Calculated properties

orthorhombic Ti2TaVO8 in No. 35 by DFT (PBEsol) -> net magnetic moment μ 0.17 μ_B/atom
orthorhombic Ni4AlSi3 in No. 26 by DFT (PBE) -> net magnetic moment μ 0.00 μ_B/atom
triclinic CoAg4 in No. 2 by DFT (PBEsol) -> net magnetic moment μ 0.00 μ_B/atom
trigonal Fe3Ir4Ni2Si3 in No. 164 by r2SCAN meta-GGA -> net magnetic moment μ 0.98 μ_B/atom
orthorhombic Cu2FeSnS4 in No. 42 by WC -> net magnetic moment μ 0.00 μ_B/atom
CrPdOSe in Pm, +3% uniaxial strain along [100] by DFT (PBEsol) -> net magnetic moment μ 0.00 μ_B/atom
tetragonal BaFe2SnO6 in No. 123, keeping the PbFe2SnO6 lattice by r2SCAN meta-GGA -> net magnetic moment μ 0.77 μ_B/atom
hexagonal FeSe in No. 186 by r2SCAN+rVV10 -> net magnetic moment μ 1.32 μ_B/atom
orthorhombic BiMn2SbO6 in No. 63 by PBE+U -> net magnetic moment μ 0.00 μ_B/atom
tetragonal Sr2Mn6Si5 in No. 139 by DFT (PBE) -> net magnetic moment μ 1.01 μ_B/atom
MnHg2Ga2 in Fmmm by DFT (PBEsol) (remark: not the ground state) -> net magnetic moment μ 0.21 μ_B/atom
V3CrO8 in C2/m, +3% biaxial strain in the (100) plane, other dimensions held by DFT (PBE) -> net magnetic moment μ 0.42 μ_B/atom